First-principles data

perovskite CaTiO$_3$ with 1 Ca replaced by La and 1 Ti by Sc in a supercell of 8 formula units (one SQS supercell relaxed to zero stress, P1 symmetry, pseudocubic a ≤ b ≤ c) was studied in LDA (remark: the same calculation in r2SCAN+rVV10 missed its lab check; the perovskite cell's tilts and polarity may come from its cation order; functionals disagree on how polar it is; the cell is polar, so this may be a frozen ferroelectric's response), where its soft-mode frequency ω$_s$ in the a direction equals 54 cm⁻¹, its soft-mode frequency along the b axis equals 54 cm⁻¹, its soft phonon frequency for polarization along c equals 54 cm⁻¹, its soft-mode fraction of the ionic dielectric constant along a equals 0.19, its fractional soft-mode contribution to ε$_{ion}$ along b equals 0.22 and its soft-mode fraction of the ionic dielectric constant along c equals 0.33.
Within PBEsol, the RP-type layered perovskite Sr$_5$Zr$_4$O$_{13}$ (Cmc21, zero stress, ideal RP cell axes, a ≤ b) (remark: the same calculation in r2SCAN+rVV10 missed its lab check; the cell is polar, so this may be a frozen ferroelectric's response) is found to have a soft-mode frequency ω$_s$ in the a direction of 138 cm⁻¹, a soft-mode frequency along the b axis of 138 cm⁻¹, a soft phonon frequency for polarization along c of 125 cm⁻¹, a soft-mode fraction of the ionic dielectric constant along a of 0.16, a fractional soft-mode contribution to ε$_{ion}$ along b of 0.16 and a soft-mode fraction of the ionic dielectric constant along c of 0.12.
Within r2SCAN+rVV10, anatase TiO$_2$ with 4 Sb_Ti + 1 Ti vacancy per 16 f.u. (lowest in energy of the arrangements tried, cell shape and volume relaxed, space group P1, parent anatase cell axes with a ≤ b) (remark: this method missed its lab check) is found to have a soft-mode frequency ω$_s$ in the a direction of 155 cm⁻¹, a soft-mode frequency along the b axis of 264 cm⁻¹, a soft phonon frequency for polarization along c of 339 cm⁻¹, a soft-mode fraction of the ionic dielectric constant along a of 0.15, a fractional soft-mode contribution to ε$_{ion}$ along b of 0.16 and a soft-mode fraction of the ionic dielectric constant along c of 0.29.
Within PBEsol, a perovskite (BaZrO$_3$)_8 cell with 1 O missing and Er occupying 2 of the Zr positions (lowest-energy configuration found, zero stress, Pmm2, pseudocubic axes a ≤ b ≤ c) (remark: the same calculation in r2SCAN+rVV10 missed its lab check; the cell is polar, so this may be a frozen ferroelectric's response) is found to have a soft-mode frequency ω$_s$ in the a direction of 73 cm⁻¹, a soft-mode frequency along the b axis of 78 cm⁻¹, a soft phonon frequency for polarization along c of 129 cm⁻¹, a soft-mode fraction of the ionic dielectric constant along a of 0.13, a fractional soft-mode contribution to ε$_{ion}$ along b of 0.12 and a soft-mode fraction of the ionic dielectric constant along c of 0.15.
Within r2SCAN+rVV10, perovskite SrTiO$_3$ with 2 Sr replaced by Nd and 2 Ti by Al in a supercell of 8 formula units (single SQS, zero stress, space group Cm, pseudocubic a ≤ b ≤ c) (remark: this method missed its lab check; functionals disagree on whether it's polar; the cell is polar, so this may be a frozen ferroelectric's response; omits the quantum motion that keeps real SrTiO3 non-polar) is found to have a soft-mode frequency ω$_s$ in the a direction of 57 cm⁻¹, a soft-mode frequency along the b axis of 67 cm⁻¹, a soft phonon frequency for polarization along c of 67 cm⁻¹, a soft-mode fraction of the ionic dielectric constant along a of 0.87, a fractional soft-mode contribution to ε$_{ion}$ along b of 0.11 and a soft-mode fraction of the ionic dielectric constant along c of 0.11.
Within r2SCAN+rVV10, rutile-type TiO$_2$ with 1 Lu and 1 Ta substituted on the Ti sublattice per 16-formula-unit cell (lowest-energy arrangement identified, zero stress, space group Cm (No. 8), axes of the ideal rutile cell with a ≤ b) (remark: this method missed its lab check; the rutile cell can't hold a distortion that may lower it; functionals disagree on how polar it is; the cell is polar, so this may be a frozen ferroelectric's response; undoped rutile TiO2 comes out much too soft) is found to have a soft-mode frequency ω$_s$ in the a direction of 32 cm⁻¹, a soft-mode frequency along the b axis of 32 cm⁻¹, a soft phonon frequency for polarization along c of 60 cm⁻¹, a soft-mode fraction of the ionic dielectric constant along a of 0.40, a fractional soft-mode contribution to ε$_{ion}$ along b of 0.40 and a soft-mode fraction of the ionic dielectric constant along c of 0.47.
Ruddlesden-Popper Sr4Ti3O10 ((001) film clamped to the lattice of LaNiO3, space group Cmce, the ideal Ruddlesden-Popper cell's axes a ≤ b) was studied in r2SCAN+rVV10 (remark: this method missed its lab check; the Ruddlesden-Popper cell can't hold tilts that may lower it; r2SCAN+rVV10 missed a lab check of how strain shifts anatase's soft mode), where its soft-mode frequency ω$_s$ in the a direction equals 137 cm⁻¹, its soft-mode frequency along the b axis equals 137 cm⁻¹, its soft phonon frequency for polarization along c equals 154 cm⁻¹, its soft-mode fraction of the ionic dielectric constant along a equals 0.11, its fractional soft-mode contribution to ε$_{ion}$ along b equals 0.11 and its soft-mode fraction of the ionic dielectric constant along c equals 0.12.
perovskite CaTiO$_3$ with 1 Ga_Ti and 1 Ta_Ti substitutions in 8 formula units (stress-free P1 cell, most stable ordering found, pseudocubic frame with a ≤ b ≤ c) was studied in LDA (remark: the same calculation in r2SCAN+rVV10 missed its lab check; the cell is polar, so this may be a frozen ferroelectric's response), where its soft-mode frequency ω$_s$ in the a direction equals 58 cm⁻¹, its soft-mode frequency along the b axis equals 84 cm⁻¹, its soft phonon frequency for polarization along c equals 58 cm⁻¹, its soft-mode fraction of the ionic dielectric constant along a equals 0.49, its fractional soft-mode contribution to ε$_{ion}$ along b equals 0.41 and its soft-mode fraction of the ionic dielectric constant along c equals 0.28.
Within r2SCAN+rVV10, BaZrO$_3$ perovskite with 2 H_i and 1 V_Ba per 8 f.u. (lowest-energy configuration found, zero stress, Pmm2, pseudocubic axes a ≤ b ≤ c) (remark: this method missed its lab check) is found to have a soft-mode frequency ω$_s$ in the a direction of 122 cm⁻¹, a soft-mode frequency along the b axis of 208 cm⁻¹, a soft phonon frequency for polarization along c of 104 cm⁻¹, a soft-mode fraction of the ionic dielectric constant along a of 0.10, a fractional soft-mode contribution to ε$_{ion}$ along b of 0.25 and a soft-mode fraction of the ionic dielectric constant along c of 0.11.